Calculated properties

According to ωB97M-V//ωB97X-D3(BJ), gaseous Zn(OAc) (name: (acetato)zinc) (remark: not checked against measurements) has a vertical IE of 8.19 eV, an adiabatic IE of 7.94 eV, a vertical first electron affinity of 1.35 eV, an adiabatic electron affinity including structural rearrangement of the anion of 1.81 eV and a vertical electron detachment energy of the rearranged anion of 2.57 eV.